Formula	System	Functional	Remark	Total EI cross section (100 eV) [Å²]	Total EI cross section (200 eV) [Å²]	Total EI cross section (500 eV) [Å²]	Total EI cross section (1000 eV) [Å²]
gaseous Nb(tBu)Cl4	name: (tert-butyl)tetrachloroniobium	binary-encounter-Bethe (BEB) theory on G0W0 levels//ωB97X-D3(BJ)	not checked against measurements	29.0	22.5	13.0	7.80